When YRh4Si2 in Pnma is calculated with PBEsol, the λep is 0.27, the partial λ of the lowest three phonon branches relative to λ_tot is 13 %, the superconducting Tc is 0.00 K, the superconducting Tc from anisotropic theory is 0.00 K, the renormalized Sommerfeld coefficient γ0(1 + λep) is 7.9 mJ/(K² mol of formula units) and the spin-summed density of states at the Fermi energy is 0.38 per eV per atom.

When AlPtHf in P-62m, hexagonal is calculated with r2SCAN, the λep is 0.73, the partial λ of the lowest three phonon branches relative to λ_tot is 29 %, the superconducting Tc is 3.8 K, the superconducting Tc from anisotropic theory is 4.3 K, the superconducting transition temperature from the McMillan formula is 4.1 K and the Tc^AD is 4.3 K.